crystal; symmetry; theory; result
Cu8 Ga3; C2/m, no. 12; r²SCAN; "Cu 3d partial density of states at the Fermi level per eV per Cu atom 0.092; Ga 4s partial density of states at the Fermi level per eV per Ga atom 0.074; Ga 4p partial density of states at the Fermi level per eV per Ga atom 0.42"
NaEuP2S6; P-1; HSE; theoretical bandgap energy 0.4 eV
Cl5 P1 Sr4; Immm, no. 71; r2SCAN+rVV10; "distance to the convex hull 28 meV per atom; cohesive energy of the solid 4.32 eV per atom; crystallographic density D_x 3.11 g/cm3"
Ac1 O6 Pb1 Pu1; P-31c, no. 163; r2SCAN+U; V/N 17 Å^3/atom